We ran hybrid DFT (HSE06) on a Ce-for-B substitution in zinc-blende BP and found that its nearest-neighbour distance d_NN of Ce (neighbour: P), charge 0 is 2.51 angstrom and its off-centre displacement of the Ce atom at charge 0 is 0.85 angstrom.